First-principles data

| compound | symmetry | system | method | remark | result |
|---|---|---|---|---|---|
| ZrSi2 | Cmcm, orthorhombic | vacancy-mediated migration of Pt, on Zr's site, paired with a Zr vacancy, axes c < a < b | r²SCAN | - | Bader charge of Pt (in the lowest state) -2.64 e; magnetic moment of Pt (in the lowest state) 0 μB; relaxation volume (in the lowest state) 3.1 Å³; shortest Pt-Si distance (in the lowest state) 2.31 Å; shortest Pt-Zr distance (in the lowest state) 2.91 Å |
| one Pt interstitial in FSG (SiOF) with 7% F | - | 0 charge state, average over supercells | r²SCAN | the glass is a bond-switching model | Bader charge of Pt (at the start of migration) -0.18 e; net spin moment (at the start of migration) 0.0 μB; distance from Pt to its nearest atom (at the start of migration) 1.96 Å; strain energy of the glass (at the start of migration) 4.28 eV |
| platinum interstitial in amorphous Ti35Al15N50 | - | geometry-optimized from the largest cavities, site average | r²SCAN | a learned potential made the glass | Bader charge of Pt (at the easiest hop's saddle) -1.79 e; Bader volume of Pt (at the easiest hop's saddle) 28.2 Å³; magnetic moment of Pt (at the easiest hop's saddle) 0 μB; distance from Pt to its nearest atom (at the easiest hop's saddle) 2.30 Å |